DFT results

Calculations on the decomposition of adsorbed SiClN(C(CH3)(NCH(CH3)2))(CH(CH3)2) to adsorbed SiN(C(CH3)(NCH(CH3)2))(CH(CH3)2) and an adsorbed chlorine atom on the Ni termination of δ-Ni2Si(100) (indexed with b < a < c) with harmonic transition-state theory on RPBE//rev-vdW-DF2 yield a log10 of the forward rate constant in s⁻¹ (200 °C) of 9.6, a log10 of the forward rate constant in s⁻¹ (300 °C) of 10.1 and a log10 of the forward rate constant in s⁻¹ (400 °C) of 10.5.
With harmonic transition-state theory on optB88-vdW//rev-vdW-DF2, we obtain for H transfer from adsorbed SiH2I to the Mo/Si-terminated tetragonal MoSi2(110) surface to give SiHI* and H* (remark: the same calculation in rev-vdW-DF2 missed its lab check on barriers) a log10 of the forward rate constant in s⁻¹ (200 °C) of 10.0, a log10 of the forward rate constant in s⁻¹ (300 °C) of 10.6, a log10 of the forward rate constant in s⁻¹ (400 °C) of 10.9 and a log10 of the backward rate constant in s⁻¹ (300 °C, per site at unit coverages) of 11.5.
Calculations on the reaction Mo(Cp)* → Mo(cyclo[CCHCHCHCH])* + H* on Mo(321) with harmonic transition-state theory on rev-vdW-DF2 (remark: this method missed its lab check on barriers) yield a log10 of the forward rate constant in s⁻¹ (200 °C) of 9.5, a log10 of the forward rate constant in s⁻¹ (300 °C) of 10.2, a log10 of the forward rate constant in s⁻¹ (400 °C) of 10.7 and a log10 of the backward rate constant in s⁻¹ (300 °C, per site at unit coverages) of 4.6.
With harmonic transition-state theory on r2SCAN+rVV10//rev-vdW-DF2, we obtain for the dissociation step *W(CO)2 → *W(CO) + *CO on the (110) facet of W (remark: the same calculation in rev-vdW-DF2 missed its lab check on barriers) a log10 of the forward rate constant in s⁻¹ (200 °C) of -0.9, a log10 of the forward rate constant in s⁻¹ (300 °C) of 1.6, a log10 of the forward rate constant in s⁻¹ (400 °C) of 3.3 and a log10 of the backward rate constant in s⁻¹ (300 °C, per site at unit coverages) of 8.3.
With harmonic transition-state theory on RPBE//rev-vdW-DF2, we obtain for the reaction Mo(NH3)(Cp)* → Mo(NH3)* + (Cp)* on Mo/N-terminated β-Mo2N(001) (remark: DFT didn't follow the whole path) a log10 of the forward rate constant in s⁻¹ (200 °C) of 0.5, a log10 of the forward rate constant in s⁻¹ (300 °C) of 2.6, a log10 of the forward rate constant in s⁻¹ (400 °C) of 4.1 and a log10 of the backward rate constant in s⁻¹ (300 °C, per site at unit coverages) of 4.4.
With harmonic transition-state theory on optB88-vdW//rev-vdW-DF2, we obtain for the reaction CH3CCHC* → CH2CCHC* + H* on Al/Ir-terminated IrAl(110) (remark: the same calculation in rev-vdW-DF2 missed its lab check on barriers) a log10 of the forward rate constant in s⁻¹ (200 °C) of 5.0, a log10 of the forward rate constant in s⁻¹ (300 °C) of 6.1, a log10 of the forward rate constant in s⁻¹ (400 °C) of 6.9 and a log10 of the backward rate constant in s⁻¹ (300 °C, per site at unit coverages) of 5.1.
Calculations on N(CH3)3 loss from surface-bound Al(N(CH3)3), with both fragments remaining adsorbed, on Al/Rh-terminated RhAl(110) with harmonic transition-state theory on optB88-vdW//rev-vdW-DF2 (remark: the same calculation in rev-vdW-DF2 missed its lab check on barriers) yield a log10 of the forward rate constant in s⁻¹ (200 °C) of 3.3, a log10 of the forward rate constant in s⁻¹ (300 °C) of 5.1, a log10 of the forward rate constant in s⁻¹ (400 °C) of 6.3 and a log10 of the backward rate constant in s⁻¹ (300 °C, per site at unit coverages) of 8.6.
Calculations on the reaction CCHCH2CCCHCHC* → CHCCCH2CHC* + CHC* on Rh(211) with harmonic transition-state theory on rev-vdW-DF2 (remark: this method missed its lab check on barriers) yield a log10 of the forward rate constant in s⁻¹ (200 °C) of 0.2, a log10 of the forward rate constant in s⁻¹ (300 °C) of 2.5, a log10 of the forward rate constant in s⁻¹ (400 °C) of 4.1 and a log10 of the backward rate constant in s⁻¹ (300 °C, per site at unit coverages) of -1.4.
With harmonic transition-state theory on rev-vdW-DF2, we obtain for the decomposition of adsorbed SiHN(C(CH3)(NCH(CH3)2))(CH(CH3)2) to adsorbed SiN(C(CH3)(NCH(CH3)2))(CH(CH3)2) and an adsorbed hydrogen atom on the Ni/Si-terminated (111) surface of NiSi (remark: this method missed its lab check on barriers; the surface itself rearranges) a log10 of the forward rate constant in s⁻¹ (200 °C) of 12.9, a log10 of the forward rate constant in s⁻¹ (300 °C) of 12.9, a log10 of the forward rate constant in s⁻¹ (400 °C) of 12.9 and a log10 of the backward rate constant in s⁻¹ (300 °C, per site at unit coverages) of 5.9.
With harmonic transition-state theory on optB88-vdW//rev-vdW-DF2, we obtain for the dissociation of adsorbed PH3 into adsorbed PH2 and H on Ru(0001) (remark: the same calculation in rev-vdW-DF2 missed its lab check on barriers; the saddle is mainly another motion than the bond's breaking) a log10 of the forward rate constant in s⁻¹ (200 °C) of 11.1, a log10 of the forward rate constant in s⁻¹ (300 °C) of 11.2, a log10 of the forward rate constant in s⁻¹ (400 °C) of 11.3, a log10 of the backward rate constant in s⁻¹ (300 °C, per site at unit coverages) of 2.2 and a log10 of the reaction probability per collision from the gas (300 °C) of 0.0.
Calculations on the transfer of one CH3CH(CH3)O ligand from adsorbed Al(CH3CH(CH3)O)(C2H5) to the Al-terminated γ-TiAl(110) surface to leave adsorbed Al(C2H5) with harmonic transition-state theory on r2SCAN+rVV10//rev-vdW-DF2 (remark: the same calculation in rev-vdW-DF2 missed its lab check on barriers; the slab's lower magnetic state isn't used) yield a log10 of the forward rate constant in s⁻¹ (200 °C) of 5.8, a log10 of the forward rate constant in s⁻¹ (300 °C) of 7.0, a log10 of the forward rate constant in s⁻¹ (400 °C) of 7.8 and a log10 of the backward rate constant in s⁻¹ (300 °C, per site at unit coverages) of 8.2.
With harmonic transition-state theory on optB88-vdW//rev-vdW-DF2, we obtain for cleavage of hydrogen from surface-bound CH2NH, with CHNH and H both staying adsorbed, on NiSi2(111) terminated by silicon (remark: the same calculation in rev-vdW-DF2 missed its lab check on barriers) a log10 of the forward rate constant in s⁻¹ (200 °C) of 4.0, a log10 of the forward rate constant in s⁻¹ (300 °C) of 5.6, a log10 of the forward rate constant in s⁻¹ (400 °C) of 6.6, a log10 of the backward rate constant in s⁻¹ (300 °C, per site at unit coverages) of 8.7 and a log10 of the reaction probability per collision from the gas (300 °C) of -0.2.
Calculations on the dissociation of adsorbed CHC into adsorbed C2 and H on Co(0001) with harmonic transition-state theory on rev-vdW-DF2 (remark: this method missed its lab check on barriers) yield a log10 of the forward rate constant in s⁻¹ (200 °C) of 1.8, a log10 of the forward rate constant in s⁻¹ (300 °C) of 3.8, a log10 of the forward rate constant in s⁻¹ (400 °C) of 5.3 and a log10 of the backward rate constant in s⁻¹ (300 °C, per site at unit coverages) of 7.3.
With harmonic transition-state theory on optB88-vdW//rev-vdW-DF2, we obtain for the reaction SiN(CH3)2* → N(CH3)2* + Si* on Si-terminated ZrSi2(021) (axes c < a < b) (remark: the same calculation in rev-vdW-DF2 missed its lab check on barriers) a log10 of the forward rate constant in s⁻¹ (200 °C) of 1.7, a log10 of the forward rate constant in s⁻¹ (300 °C) of 3.4, a log10 of the forward rate constant in s⁻¹ (400 °C) of 4.6 and a log10 of the backward rate constant in s⁻¹ (300 °C, per site at unit coverages) of 1.2.
Calculations on dissociation of adsorbed CN into adsorbed C and N atoms on the Al/Ni-terminated NiAl(110) surface with harmonic transition-state theory on rev-vdW-DF2 (remark: this method missed its lab check on barriers) yield a log10 of the forward rate constant in s⁻¹ (200 °C) of -7.2, a log10 of the forward rate constant in s⁻¹ (300 °C) of -3.8, a log10 of the forward rate constant in s⁻¹ (400 °C) of -1.3 and a log10 of the backward rate constant in s⁻¹ (300 °C, per site at unit coverages) of -2.0.
With harmonic transition-state theory on rev-vdW-DF2, we obtain for CH3CH(CH2)CH3 loss from surface-bound Al(CH3CH(CH2)CH3), with both fragments remaining adsorbed, on Al/Co-terminated CoAl(110) (remark: this method missed its lab check on barriers) a log10 of the forward rate constant in s⁻¹ (200 °C) of -1.4, a log10 of the forward rate constant in s⁻¹ (300 °C) of 1.0, a log10 of the forward rate constant in s⁻¹ (400 °C) of 2.6 and a log10 of the backward rate constant in s⁻¹ (300 °C, per site at unit coverages) of 5.6.